Calculated properties

At the r2SCAN level, an H atom (of a hydroxyl; nearest O at 0.990 and 1.85 Å; its O has Zn at 1.96 Å (which has 4 O), Zn at 1.99 Å (4 O), Zn at 2.16 Å (5 O)) at an O vacancy holding two H (charge +2; as one H on metal and a hydroxyl; the missing O was bonded to 2 Ga and 1 Zn; nearest metals Ga at 1.8 Å, Zn at 1.9 Å, Ga at 2.4 Å, In at 2.8 Å and Zn at 3.6 Å) in a-InGaZnO$_4$ model prepared by cooling at 270 K/ps (remark: such values missed their lab check, which had only other elements; a learned potential made the glass; includes a lasting rearrangement of the glass) shows a quadrupole coupling C_Q of ²H of 0.220 MHz and a field-gradient asymmetry η of 0.02.